DFT results

hexagonal KMo₃Se₃ (P6₃/m) by PBE -> magnetic moment per atom 0.00 μ_B/atom
cubic Cu₃PaSe₄ (P-43m) by r²SCAN -> magnetic moment per atom 0.00 μ_B/atom